First-principles data

| Formula | Space group | System | Method | Remark | Computed band gap [eV] |
|---|---|---|---|---|---|
| zirconium platinum sulfide ZrPtS4 | P2/m | under biaxial strain of -1.5% in the (100) plane | GW (G0W0@PBE) | doubtful: the step to a band edge, which was taken from another method's bands, may not hold here | 1.27 |
| In2Pt10CSe | Pmmm | - | PBE | - | 0.00 |
| Ga3InSe2S2 | P3m1 | [11-20] axis strained uniaxially by +1% | HSE06@PBE | - | 1.48 |
| antifluorite Li2Se | - | - | GW (G0W0@PBE) | - | 4.50 |